Simulation summary

Formula; Symmetry; Case; Functional; Remark; Average electron effective mass [m_0]
BaTiS₄; C2/c; +2% biaxial strain in the (100) plane, other dimensions held; r2SCAN; doubtful; 2.80
C₂₀H₈O₂; P2₁/c; -; r2SCAN+D3(BJ); doubtful; 3.78
InLuGe₂O₇; C2/m; -; r2SCAN; -; 0.35
AgZnGaS₃; Cm; +1% biaxial strain in the (001) plane; r2SCAN; -; 0.19
SrAg₂S₂; I4₁/amd; +1.5% uniaxial strain along [100]; HSE06; -; 0.28
C₇F₅N; Pc; -; HSEsol; doubtful; 7.96
Br; Cmce; -; LDA; -; 1.19
Ba2Mg4Si3GeO14; Pm; -; r2SCAN; -; 0.45
CaPb2Te3; Immm; on the lattice of CaSn2Te3; WC; -; 0.15
Sn₄Hg₂S₃Te₃; Pm; at 3 GPa; r2SCAN+rVV10; -; 0.17
C16H12N2O8PtS4; P-1; at 6 GPa; LDA; -; 1.00
CB₄Cl₆O; R3m; at 1 GPa; rev-vdW-DF2; -; 2.91